Simulation summary

r2SCAN+rVV10 predicts that a freestanding Hf₀.₅Zr₀.₅O₂ membrane with (010) faces and 6 cation layers, derived from the monoclinic P21/c polymorph (3 H₂O adsorbed on each side of the slab per 27 Å² cell, alternating Hf and Zr cation planes) (remark: not checked against measurements; some molecules are loosely bound and turn easily; sensitive to the arrangement of H) has an effective co-ordination number of cation layer 1, counting inwards from the face whose vacuum level is higher of 6.8, an effective co-ordination number of cation layer 2, counting inwards from the face whose vacuum level is higher of 6.8, an effective co-ordination number of cation layer 3, counting inwards from the face whose vacuum level is higher of 6.8, an effective co-ordination number of cation layer 4, counting inwards from the face whose vacuum level is higher of 6.8, an effective co-ordination number of cation layer 5, counting inwards from the face whose vacuum level is higher of 6.8 and an effective co-ordination number of cation layer 6, counting inwards from the face whose vacuum level is higher of 6.8. r2SCAN+rVV10 predicts that a free-standing (100) film of 8 cation layers cut from anatase (I41/amd) TiO2 (2×1 cell, with 7 HF taken up on each face per 72 Å² cell) (remark: not checked against measurements) has an eff. coordination no., cation layer 1 from the surface, avg. of both faces of 5.6, an eff. coordination no., cation layer 2 from the surface, avg. of both faces of 5.9, an eff. coordination no., cation layer 3 from the surface, avg. of both faces of 5.9 and an eff. coordination no., cation layer 4 from the surface, avg. of both faces of 6.0. r2SCAN+rVV10 predicts that a free-standing (010) film of 4 cation layers cut from non-polar orthorhombic (Pbcn) HfO2 (indexed on a 4.9 × 5.7 × 5.2 Å cell, bare) (remark: not checked against measurements) has an eff. coordination no., cation layer 1 from the surface, avg. of both faces of 4.8 and an eff. coordination no., cation layer 2 from the surface, avg. of both faces of 5.8. r2SCAN+rVV10 gives a freestanding ZrO₂ membrane with (100) faces and 6 cation layers, derived from the monoclinic P21/c polymorph (each surface carrying 1 added NH₃ per 28 Å²) (remark: not checked against measurements) an eff. coordination no., cation layer 1 from the surface, avg. of both faces of 5.8, an eff. coordination no., cation layer 2 from the surface, avg. of both faces of 6.7 and an eff. coordination no., cation layer 3 from the surface, avg. of both faces of 6.7. r2SCAN+rVV10 predicts that a freestanding (101)-oriented rutile SnO₂ (P42/mnm) film 6 cation layers thick (ε_∥ = +2% (biaxial), no surface passivation) (remark: not checked against measurements) has an eff. coordination no., cation layer 1 from the surface, avg. of both faces of 4.7, an eff. coordination no., cation layer 2 from the surface, avg. of both faces of 6.0 and an eff. coordination no., cation layer 3 from the surface, avg. of both faces of 6.0. r2SCAN+rVV10 gives free-standing wz-AlN(11-20) (bulk space group P6_3mc, thickness of 10 cation layers) (each surface carrying 1 added HF per 27 Å²) (remark: not checked against measurements) an eff. coordination no., cation layer 1 from the surface, avg. of both faces of 3.4, an eff. coordination no., cation layer 2 from the surface, avg. of both faces of 4.0, an eff. coordination no., cation layer 3 from the surface, avg. of both faces of 4.0, an eff. coordination no., cation layer 4 from the surface, avg. of both faces of 4.0 and an eff. coordination no., cation layer 5 from the surface, avg. of both faces of 4.0. r2SCAN+rVV10 predicts that a free-standing α-Al₂O₃(10-10) thin film (corundum, R-3c, 6 cation layers) (hkl relative to a 4.8 Å × 4.8 Å × 13.0 Å cell, unpassivated) (remark: not checked against measurements) has an eff. coordination no., cation layer 1 from the surface, avg. of both faces of 3.9, an eff. coordination no., cation layer 2 from the surface, avg. of both faces of 5.1 and an eff. coordination no., cation layer 3 from the surface, avg. of both faces of 5.4. r2SCAN+rVV10 predicts that an isolated slab of 10 cation layers cut parallel to the (010) plane of β-Ga₂O₃ (space group C2/m) (orientation given for a 12.2 × 3.0 × 5.8 Å bulk cell, each surface carrying 3 adsorbed HF per 69 Å²) (remark: not checked against measurements) has an eff. coordination no., cation layer 1 from the surface, avg. of both faces of 4.1, an eff. coordination no., cation layer 2 from the surface, avg. of both faces of 4.9, an eff. coordination no., cation layer 3 from the surface, avg. of both faces of 4.9, an eff. coordination no., cation layer 4 from the surface, avg. of both faces of 4.9 and an eff. coordination no., cation layer 5 from the surface, avg. of both faces of 4.9. r2SCAN+rVV10 predicts that free-standing wz-GaN(10-10) (bulk space group P6_3mc, thickness of 3 cation layers) (clean surface) (remark: not checked against measurements) has an eff. coordination no., cation layer 1 from the surface, avg. of both faces of 3.4 and an eff. coordination no., cation layer 2 from the surface, avg. of both faces of 3.9.